r2SCAN+rVV10 gives the reaction HfCp(OMe)3 → C8H13HfO3* + H* (by C-H scission; HfCp(OMe)3 = (cyclopentadienyl)trimethoxohafnium) at a full inhibitor layer of butanethiol (bound by BuSH → C4H9S* + ½ H2; 6.1 per nm²), less one molecule per cell, on bare W(110) slab (cell footprint 1.48 nm²) (remark: an unconfirmed saddle; the inhibitors move aside, over an unknown barrier; the reference layer relaxed to a lower form) a transition-state Bader charge of the reacting C atom of -0.47 e and a transition-state Bader charge of the reacting H atom of -0.06 e.
transition-state theory on rev-vdW-DF2//r2SCAN+rVV10 gives the reaction O-H* + Hf(NMe2)4 → O-Hf(NMe2)3* + HNMe2 (Hf(NMe2)4 = tetrakis(dimethylamido)hafnium) at a full inhibitor layer of benzoic acid (bound by PhCOOH + OH* → C7H5O2* + H2O; 5.0 per nm²) on a-HfO2 slab with 6.7 surface OH per nm² (cell footprint 1.19 nm², gas pressure set to 10 Pa) (remark: not checked against measurements; from a constrained structure, not a true saddle; one patch of a glass that a learned potential made; the final products' energy is unknown; with estimated vibrations) a log10(net TOF / s⁻¹) at 150 °C, without competing reactions of -109.8, a log10(net TOF / s⁻¹) at 250 °C, without competing reactions of -89.8 and a log10(net TOF / s⁻¹) at 350 °C, without competing reactions of -76.2.
transition-state theory on rev-vdW-DF2//r2SCAN+rVV10 predicts that dicarbonyl(methylcyclopentadienyl)(nitrosyl)molybdenum adsorbed on a full inhibitor layer of aniline (bound by aniline → C6H6N* + ½ H2; 4.5 per nm²) on bare (100) face of TiN (cell footprint 1.78 nm², gas pressure set to 10 Pa) (remark: not checked against measurements; its electronic state is in doubt; with estimated vibrations) has a log10(equilibrium coverage) of the molecularly adsorbed species at 250 °C, as a fraction of sites and with reactions neglected of -10.7.
transition-state theory on rev-vdW-DF2//r2SCAN+rVV10 gives H2O adsorbed on a full inhibitor layer of diethyl sulfide (bound by Et2S → C4H9S* + ½ H2; 2.7 per nm²) on bare Cu(111) slab (cell footprint 1.48 nm², gas pressure set to 10 Pa) (remark: r2SCAN+rVV10 missed its lab check on layers' densities and losses) a log10(equilibrium coverage) of the molecularly adsorbed species at 250 °C, as a fraction of sites and with reactions neglected of -7.9.
transition-state theory on rev-vdW-DF2//r2SCAN+rVV10 predicts that the reaction Mo(CO)5* + H2 → Mo(CO)5(H2) (which leaves the surface) on methylated amorphous SiO2 (a model of SiOCH), with 2.8 Si-CH3 and 1.4 OH per nm², carrying the product of Mo(CO)6 → Mo(CO)5* + CO (cell footprint 1.45 nm², gas pressure set to 10 Pa) (remark: not checked against measurements; one patch of a glass that a learned potential made; the slab may have a lower form) has an Arrhenius activation energy of the surface reaction starting from the adsorbed state at 250 °C of 0.47 eV, a log10 of the rate constant from the adsorbed state in s⁻¹ at 250 °C of 7.2, a log10 k_r (reverse reaction, k_r in s⁻¹) at 250 °C of 9.4 and a log10 of the reactive uptake coefficient at 250 °C of -5.2.
r2SCAN+rVV10 gives TaCl5 adsorbed on a full inhibitor layer of butanethiol (bound by BuSH → C4H9S* + ½ H2; 5.7 per nm²) on bare Ru(0001) slab (cell footprint 1.57 nm²) a shortest distance from the molecule's Ta to an inhibitor's H of 2.59 Å, a Δz of the precursor's Ta from the undisturbed layer's top heavy atom, positive above it of 2.7 Å and a net charge of the adsorbed molecule by Bader charge analysis of -0.33 e.